Calculated properties

monoclinic C₄BiSbO₆ (Cm)
functional: r2SCAN+D4
calculated band-gap energy: 2.50 eV

Al2B (P-3m1)
functional: OFR2
calculated band-gap energy: 0.00 eV

hexagonal ZrCu₂Al (P6₃/mmc)
functional: r2SCAN meta-GGA
calculated band-gap energy: 0.00 eV

tetragonal Hf₄RhIn (P4/mmm), -1.2% biaxial strain in the (001) plane
functional: HSE06 hybrid DFT
calculated band-gap energy: 0.00 eV

tetragonal In₂SnPb (I4̄m2), -2% uniaxial strain along [010]
functional: SOGGA
calculated band-gap energy: 0.00 eV

Ga3In2S2 (R-3m)
functional: vdW-DF3-opt1
calculated band-gap energy: 0.00 eV

tetragonal CaWO₄
functional: HSE06 hybrid DFT
calculated band-gap energy: 5.71 eV

Pb3Sn3S2Se4 (P-3m1), +0.75% uniaxial strain along [1-100]
functional: HISS+SOC
remark: doubtful: so small a gap may close between the k-points
calculated band-gap energy: 0.05 eV